Calculated properties

Crystal; Space group; Functional; Result
Tl3Sc2CrSe6; C2/m; r2SCAN+rVV10; "mean Tl Bader volume 28.4 Å^3; mean Sc Bader volume 10.8 Å^3; mean Cr Bader volume 11.1 Å^3; mean Se Bader volume 29.9 Å^3"
SrLaAgS3; Pnma; DFT (r2SCAN); "electron effective mass m_n* (density of states) 2.0 m_0; effective density of states for electrons at T = 300 K 7.2e+19 cm^-3; spacing of the two lowest CBs 0.00 eV; hole effective mass m_h* 0.91 m_0; hole DOS mass m_dh 0.89 m_0; effective density of states in the valence band at 300 K 2.1e+19 cm^-3"
SrHgBr4; I41/a; r2SCAN+rVV10; "zz component of the Sr electric-field-gradient tensor in its principal axis system -0.161 ×10²¹ V/m²; (V_xx − V_yy)/V_zz at the Sr site 0.00; absolute value of eQV_zz/h at the strontium nucleus 1.19 MHz; highest pure quadrupole resonance frequency of strontium 0.198 MHz; zz component of the Br electric-field-gradient tensor in its principal axis system 28.0 ×10²¹ V/m²; (V_xx − V_yy)/V_zz at the Br site 0.40"
Sr3Pt2Sb4; C2/m; r2SCAN+rVV10; "mean net atomic charge of Sr from Bader analysis 1.39 e; mean net atomic charge of Pt from Bader analysis -1.16 e; mean net atomic charge of Sb from Bader analysis -0.46 e"
PrRuSn; Pnma; DFT (r2SCAN); "elastic tensor component C44 37.8 GPa; elastic tensor component C55 35.1 GPa; elastic tensor component C66 57.0 GPa"
CuCoPu2O8; Cmmm; r2SCAN+U; mean atomic volume 12.0 Å^3/atom
CaCuAu4; C2/m; DFT (r2SCAN); "mean Ca Bader volume 12.6 Å^3; mean Cu Bader volume 11.3 Å^3; mean Au Bader volume 22.2 Å^3"
LiWSbO6; Pbcn; DFT (r2SCAN); "effective mass of holes in the a direction 3.5 m_0; effective mass of holes in the c direction 8.1 m_0; hole effective mass along the b axis 17 m_0"